Task: estimate the rev-vdW-DF2 result for NiCp(NO) adsorbed on Ni-terminated δ-Ni2Si(100) (axes b < a < c) precovered with 5.7 CH3 per nm² (1.05 nm² cell) (remark: this method missed its lab check on clean surfaces; the layer rearranges into a higher form than its reference, and a lower one may exist).
Answer: adsorption energy (negative if bound) -1.47 eV

Q: What does rev-vdW-DF2//r2SCAN+rVV10 give for GaMe3 adsorbed on Ge(111), with one H on each top Ge atom (coverage 0.80 per nm², intact) (remark: not checked against measurements)?
A: The adsorption energy (negative if bound) is -0.38 eV.

Q: What does rev-vdW-DF2 give for TaBr₅ adsorbed on the Si-terminated TaSi₂(10-12) surface pre-covered by 6.5 Br nm⁻² (1.53 nm² cell) (remark: this method missed its lab check on clean surfaces)?
A: The adsorption energy (negative if bound) is -0.48 eV.

Q: What does r2SCAN+rVV10//rev-vdW-DF2 give for Si2H6 adsorbed on Si-terminated tetragonal MoSi2(112) precovered with 6.5 Br per nm² (1.24 nm² cell) (remark: the same calculation in rev-vdW-DF2 missed its lab check on clean surfaces; the surface itself rearranges; the layer has a lower arrangement that the search missed)?
A: The adsorption energy (negative if bound) is -0.37 eV and the change in adsorption energy from the clean surface (positive if weaker) is 0.01 eV.

Q: What does rev-vdW-DF2 give for N2 adsorbed on Rh(100) (remark: this method missed its lab check)?
A: The adsorption energy (negative if bound) is -0.74 eV and the formation energy (against NH3(g) and H2(g)) is 0.95 eV.

Task: estimate the optB88-vdW//rev-vdW-DF2 result for MoO2Br2 adsorbed on Si-terminated Mo3Si(110) precovered with 7.4 Br per nm² (1.35 nm² cell) (remark: the same calculation in rev-vdW-DF2 missed its lab check on clean surfaces).
Answer: adsorption energy (negative if bound) -0.50 eV

Q: What does vdW-DF2 give for ZrCl₄ on O-precovered Pt(111) (quarter monolayer, fcc hollows, 2×2 periodicity) (coverage 0.94 per nm², intact) (remark: not checked against measurements; a bond of the surface opens)?
A: The adsorption energy (negative if bound) is -1.12 eV.

Task: estimate the RPBE//rev-vdW-DF2 result for Ni(acac)2 adsorbed on Al/Ni-terminated NiAl(110) precovered with 4.9 C2H5 per nm² (1.64 nm² cell, acac: acetylacetonate) (remark: the same calculation in rev-vdW-DF2 missed its lab check on clean surfaces).
Answer: adsorption energy (negative if bound) 0.38 eV

Task: estimate the r2SCAN+rVV10 result for WCl₅ on GaN(0001) terminated by a 3:1 mix of OH and H₂O on the top Ga atoms (coverage 0.95 per nm², intact) (remark: not checked against measurements; the slab has an unscreened polarization field; the surface is metastable, as it has a lower form; at best metastable, as a reacted form is lower in r2SCAN+rVV10; a bond of the surface opens).
Answer: adsorption energy (negative if bound) -2.11 eV

Task: estimate the r2SCAN+rVV10//rev-vdW-DF2 result for cyclo[CH₂CH₂CH₂CH₂CH₂CH₂CH₂CH₂] adsorbed on Al/Cu-terminated θ-CuAl₂(101) (remark: the same calculation in rev-vdW-DF2 missed its lab check).
Answer: adsorption energy (negative if bound) -0.50 eV and formation energy (against CH4(g) and H2(g)) 5.68 eV

Q: What does vdW-DF2 give for (2,4-dimethylpentadienyl)(ethylcyclopentadienyl)ruthenium adsorbed on bare W(110) (coverage 0.88 per nm², intact) (remark: the same calculation in r2SCAN+rVV10 missed its lab check; partly dissociated, with a bond stretched by over 18%)?
A: The adsorption energy (negative if bound) is -2.08 eV.

Q: What does r2SCAN+rVV10//rev-vdW-DF2 give for CH₃ on acac-precovered (3.4 nm⁻²) Si-terminated CoSi₂(111) (1.49 nm² cell, acac: acetylacetonate) (remark: the same calculation in rev-vdW-DF2 missed its lab check on clean surfaces; the surface itself rearranges; the layer rearranges into a higher form than its reference, and a lower one may exist; the layer has a lower arrangement that the search missed)?
A: The adsorption energy (negative if bound) is -3.35 eV.